Calculated properties

α-cristobalite SiO2(101) with 4.9 single silanols per nm², reaction O-H* + In(acac)3 → O-In(acac)2* + Hacac (first ligand exchange), 1.63 nm² cell by transition-state theory on HSE06-D3(BJ)//r²SCAN+rVV10 (remark: r2SCAN+rVV10 missed its lab check on barriers; a higher saddle may lie on the way; the products lie above the transition state) → log10 of the rate constant of crossing the barrier in s⁻¹ (from the adsorbed state, 100 °C) 9.0, log10 of the rate constant of crossing the barrier in s⁻¹ (from the adsorbed state, 200 °C) 9.8, log10 of the rate constant of crossing the barrier in s⁻¹ (from the adsorbed state, 300 °C) 10.3, log10 of the rate constant of crossing the barrier in s⁻¹ (from the adsorbed state, 400 °C) 10.7
fluorinated monoclinic HfO2(-111), with 18.3 F per nm², C atom (bonded to 2 O and C) of intact adsorbed CF3COOH, coverage 0.76 per nm² by HSE06 ΔSCF on r²SCAN+rVV10 geometries (remark: not checked against measurements; the surface is metastable, as it has a lower form; a bond of the surface opens; less sure, as electrons probably drifted into a level that the hole pulls down) → core-level C 1s binding-energy shift (relative to C bonded to 2 O and C in gaseous CF3COOH) 0.43 eV